ordered Mg₀.₂₅Zn₀.₇₅O [P4̄m2], N(O) (next to 4 Zn), 1/16 substitution; r²SCAN+rVV10 (remark: doubtful); total spin moment per cell 0.333 Bohr magnetons; largest atomic spin magnetic moment 0.142 Bohr magnetons